Computed values

When Mn segregant at the Ti-terminated Ru(0001)/TiN(111) coincidence interface (solute replacing the most compressed Ru atom, one per 1.01 nm², 16:13 surface-cell coincidence, 13.9° rotation, strain on TiN 0.3% and 0.3%) is calculated with r2SCAN meta-GGA (remark: not checked against measurements; an idealized interface, with no sites tried inside the TiN), the segregation energy from substitutional solution in bulk ruthenium (negative when the solute is bound) is -0.12 eV.
When an O atom (bonded to 1 In and 3 Zn; 2.92 Å from the defect) at an O vacancy holding one H (charge -1; as H on metal; the missing O was bonded to 3 In; nearest metals In at 1.9 Å, In at 1.9 Å, In at 2.0 Å, Zn at 2.9 Å and Ga at 3.5 Å) in amorphous InGaZnO4 generated with a cooling rate of 3 K/ps is calculated with r2SCAN meta-GGA (remark: such values missed their lab check; a learned potential made the glass; metals trap two of the electrons, and in HSE06 such forms are almost never as stable as charge +1; includes a lasting rearrangement of the glass), the NQCC C_Q for ¹⁷O is -2.31 MHz and the ηQ is 0.78.
When interstitial oxygen in amorphous indium gallium zinc oxide (In:Ga:Zn = 5:1:3) (at a site where it rests at charge 0 as a peroxide ion, with O bonded to Zn at 2.02 Å, Zn at 2.10 Å, In at 2.23 Å, and O bonded to Zn at 2.00 Å, In at 2.31 Å) is calculated with HSE06 hybrid DFT (remark: a learned potential made the glass; not checked against measurements, and a related check on crystals missed; the RPA puts such levels lower in energy; one site in one model), the trap depth Ec − Et (0/−2) is 0.85 eV.
We ran DD-r2SCAN on the (C_Ge + Vac_Ge) complex in Ge (net spin moment: 0 μB for charge 0, 1 μB for charge -1) (remark: the spin is unsure; may be a broken-symmetry spin state; such values missed their lab check) and found that its vertical PL energy, conduction band electron captured by the defect at q = 0 is 0.48 eV and its vertical absorption energy for exciting a valence band electron to the defect at charge 0 is 0.22 eV.
When S_As in cubic BAs (No. 216) (charge state +1, free-carrier scattering neglected, defect concentration 1 × 10²⁰ cm⁻³) is calculated with PBEsol (partly with r2SCAN force constants) + T-matrix and Boltzmann transport (remark: the same calculation in r2SCAN missed its lab check on dopants that give free carriers), the mean defect-induced phonon scattering rate at 1.5 THz is 0.087 ns⁻¹, the mean defect-induced phonon scattering rate at 2 THz is 0.27 ns⁻¹, the mean defect-induced phonon scattering rate at 3 THz is 1.5 ns⁻¹, the mean defect-induced phonon scattering rate at 4 THz is 7.3 ns⁻¹, the mean defect-induced phonon scattering rate at 6 THz is 44 ns⁻¹ and the mean defect-induced phonon scattering rate at 8 THz is 48 ns⁻¹.
When the reaction Ir(EtCp)(chd)* → Ir(EtCp)* + chd* on Ir(211) precovered with 1.6 (EtCp) per nm² (1.82 nm² cell, chd: 1,3-cyclohexadiene) is calculated with RPBE//rev-vdW-DF2 (remark: the reactant is unbound in this method, so this means little), the activation energy from the adsorbed reactant is 0.49 eV.
We ran optB86b-vdW on r2SCAN geometries on hafnium impurity atoms dissolved in Cu (No. 225) (remark: the same calculation in r2SCAN missed its lab check on differences between solutes) and found that its equilibrium activation energy for diffusion by the vacancy mechanism, relative to its most stable site is 1.57 eV.
When the gas-phase ion-pair formation e⁻ + SnMe(OH)2 → SnMe(OH)⁺ + OH⁻ + e⁻ is calculated with B2GP-PLYP-D3(BJ)//ωB97X-D3(BJ) (remark: not checked against measurements), the thermodynamic energy threshold E_thr at 0 K is 8.84 eV.